Computed values

| Compound | Space group | Functional | Electron drift mobility in the photodiode [cm² V⁻¹ s⁻¹] | μ$_p$ in the photodiode [cm² V⁻¹ s⁻¹] |
|---|---|---|---|---|
| theta-aluminum oxide | - | AMSET (on r²SCAN's bands) | 233.8 | 12.4 |
| calcium hafnium oxide Ca$_2$HfO$_4$ | Pbam, orthorhombic | AMSET (on r²SCAN's bands) | 39.1 | 4.4 |